First-principles data

Hf₃VC₂N₂ in R3m
functional: DFT (PBEsol)
formation energy: -1.31 eV per atom

ordered AlTe₀.₅Se₀.₅ in R3m
functional: r²SCAN+D3(BJ)
formation energy: -0.59 eV per atom

GeBi2Sb2Te7 in P3m1
functional: DFT (LDA)
remark: doubtful: it includes the strain energy of another functional's geometry
formation energy: -0.13 eV per atom

ordered Cd₀.₅Mg₀.₅S in Cm
functional: DFT (PBE)
remark: doubtful: it includes the strain energy of another functional's geometry
formation energy: -1.04 eV per atom

YScGa₂O₆ in P2₁/c
functional: DFT (PBE)
remark: doubtful: it includes the strain energy of another functional's geometry
formation energy: -2.52 eV per atom

Zr₃TaC₄ in Pm3̄m
functional: DFT (LDA)
remark: doubtful: it includes the strain energy of another functional's geometry
formation energy: -0.89 eV per atom

Ba₂LaCu₃O₆ in P4/mmm
functional: MACE-MPA-0 (machine-learned potential)
formation energy: -2.01 eV per atom

ZrV4N5 in I4/mmm
functional: DFT (r2SCAN)
remark: doubtful: it includes the strain energy of another functional's geometry
formation energy: -1.25 eV per atom